DFT results

potassium zinc sulfide (K2ZnS2) [Ibam] by derived from HSE06, and from the study of self-trapping (r2SCAN, with the carrier's self-interaction removed), with any spin-orbit correction -> theoretical band gap (including any spin-orbit correction) minus the self-trapped hole level depth 2.77 eV